{"compound": "Ba2Sb2O7", "space_group": "C2/m", "method": "DFT (LDA)", "calculated smallest direct gap [eV]": 2.296}
{"compound": "L12 PtAu3", "method": "hybrid DFT (HSE06)", "volume [Å³/atom]": 16.9}
{"compound": "ordered KLiSe0.5Te0.5", "space_group": "P4mm", "method": "DFT-PBEsol", "bulk modulus [GPa]": 23}
{"compound": "HfZr2Pd", "space_group": "P4/mmm", "method": "DFT-PBEsol", "remark": "without LO-TO splitting", "highest zone-center phonon [cm-1]": 188}
{"compound": "Ra2LaSbO6", "space_group": "R-3", "system": "+0.75% uniaxial strain along [11-20]", "method": "DFT (r2SCAN)", "remark": "without LO-TO splitting", "highest zone-center phonon [cm-1]": 718}
{"compound": "BaSn2O3", "space_group": "C2/c", "method": "DD-PBE0", "calculated band gap [eV]": 2.07}
{"compound": "Mg3Pd3In", "space_group": "R-3m", "method": "DFT-PBEsol", "resistivity at 300 K [μΩ cm]": 12.5}
{"compound": "KGaSnS4", "space_group": "I-4", "system": "+0.75% biaxial strain in the (001) plane", "method": "DFT (r2SCAN)", "energy relative to the unstrained cell [meV/atom]": 0.432, "mean in-plane stress, positive in tension [GPa]": 0.324}
{"compound": "Ti2W", "space_group": "I4/mmm", "method": "hybrid DFT (HSE06)", "remark": "doubtful: it includes the strain energy of another functional's geometry", "formation energy [eV/atom]": 0.11}
{"compound": "Pd5InGe", "space_group": "P4/mmm", "method": "SCAN", "density of states within about 0.2 eV of the Fermi level [states/eV per atom]": 0.294}
{"compound": "Sr2PdLiN", "space_group": "P4/mmm", "method": "HSE12", "remark": "doubtful", "calculated smallest direct gap [eV]": 0.957}
{"compound": "fluorite calcium fluoride", "system": "-2% uniaxial strain along [110]", "method": "DFT (r2SCAN)", "lowest optical phonon at the zone centre (negative if imaginary) [cm⁻¹]": 252.6, "mean electronic relative permittivity": 2.197, "long-wavelength refractive index (mean over directions)": 1.482, "experimental value": "unstrained CaF2 (fluorite, Fm-3m): electronic permittivity 2.045, refractive index 1.434 (visible light)"}
{"compound": "ordered Hg0.25Cd0.75O", "space_group": "Pmmm", "system": "+3% uniaxial strain along [010]", "method": "DFT (r2SCAN)", "lattice constant a [Å]": 3.327, "lattice constant b [Å]": 4.863, "lattice constant c [Å]": 6.667, "density [g/cm³]": 9.267, "mean distance to the nearest neighbour [Å]": 2.341, "shortest distance from Hg to its first shell of neighbours [Å]": 2.405}
{"compound": "AgNaCdSiS4", "space_group": "I-4", "method": "Hartree-Fock", "calculated smallest direct gap [eV]": 9.170}
{"compound": "ordered Cs0.5Rb0.5LaO2", "space_group": "P-6m2", "system": "-1.5% biaxial strain in the (0001) plane", "method": "r2SCAN+D3(BJ)", "lowest optical phonon at the zone centre (negative if imaginary) [cm⁻¹]": 37.69, "mean electronic relative permittivity": 3.727, "long-wavelength refractive index (mean over directions)": 1.931, "birefringence (extraordinary less ordinary index)": -0.107}
{"compound": "ordered Mg0.5Zn0.5S", "space_group": "I41/amd", "system": "on the lattice of MgCdS2", "method": "DFT (r2SCAN)", "remark": "doubtful", "mean distance to the nearest neighbour [Å]": 2.626}
{"compound": "ordered Rb0.5Na0.5GeH3", "space_group": "Pm", "system": "on the lattice of KNaGe2H6", "method": "DFT-PBEsol", "lowest optical phonon at the zone centre (negative if imaginary) [cm⁻¹]": 60.97, "mean electronic relative permittivity": 4.696, "long-wavelength refractive index (mean over directions)": 2.167}
{"compound": "LaTaNi2Ge2", "space_group": "P-3m1", "method": "DFT-PBEsol", "remark": "without LO-TO splitting", "highest zone-center phonon [cm-1]": 255}
{"compound": "IrRh5Si4", "space_group": "C2/m", "method": "DFT (r2SCAN)", "mean distance from Ir to its 11 nearest neighbours [Å]": 2.655, "mean distance from Rh to its 11 nearest neighbours [Å]": 2.667}
{"compound": "YGaN2", "space_group": "P2/m", "method": "hybrid DFT (HSE06)", "calculated band gap [eV]": 2.04}
{"compound": "MAX-phase V2GaC", "method": "DFT (r2SCAN)", "density of states within about 0.2 eV of the Fermi level [states/eV per atom]": 0.564}
{"compound": "SrVF6", "space_group": "R-3m", "system": "on the lattice of BaVF6", "method": "DFT-PBEsol", "lowest optical phonon at the zone centre (negative if imaginary) [cm⁻¹]": -43.78}
{"compound": "L21 HfNi2Al", "method": "DFT (LDA)", "density of states within about 0.2 eV of the Fermi level [states/eV per atom]": 0.712, "mean Fermi velocity [10⁵ m/s]": 3.850}
{"compound": "BaCa2Mg", "space_group": "Fm-3m", "method": "PET-OMat-S (machine-learned potential)", "lowest optical phonon at the zone centre (negative if imaginary) [cm⁻¹]": 93.02}
{"compound": "niobium", "space_group": "Fddd", "system": "+1.5% biaxial strain in the (010) plane", "method": "DFT-PBEsol", "remark": "doubtful", "energy relative to the unstrained cell [meV/atom]": 4.343}
{"compound": "W3Cu2Al3", "space_group": "P3m1", "method": "DFT (r2SCAN)", "density [g/cm³]": 10.15, "mean distance to the nearest neighbour [Å]": 2.525, "lattice constant a [Å]": 4.298, "lattice constant c [Å]": 7.767, "mean distance from the W site to its first shell of neighbours [Å]": 2.831}
{"compound": "Pb2Fe2OS2F2", "space_group": "I4/mmm", "system": "at 2 GPa", "method": "hybrid DFT (HSE06)", "remark": "doubtful", "calculated band gap [eV]": 1.48}
{"compound": "K2PI5", "space_group": "I4mm", "method": "SevenNet-l3i5 (machine-learned potential)", "shear modulus (Hill average) [GPa]": 4.56, "Young's modulus (Hill average) [GPa]": 11.77, "elastic constant C11 [GPa]": 17.05, "elastic constant C12 [GPa]": 4.95, "elastic constant C13 [GPa]": 6.59, "elastic constant C33 [GPa]": 14.08}
{"compound": "Pb4CdSnTe6", "space_group": "P-3m1", "method": "PET-MAD-S 1.6 (machine-learned potential)", "remark": "without LO-TO splitting", "highest zone-center phonon [cm-1]": 130}
{"compound": "Zn3MoN4", "space_group": "Pmn21", "system": "-3% biaxial strain in the (001) plane", "method": "hybrid DFT (HSE06)", "calculated band gap [eV]": 3.21}
{"compound": "BaAgAuS2", "space_group": "Cmme", "method": "DFT-PBEsol", "remark": "doubtful", "electron effective mass [m_e]": 0.39}
{"compound": "Rh3Ge2", "space_group": "P-3m1", "method": "hybrid DFT (HSE06)", "volume [Å³/atom]": 14.8}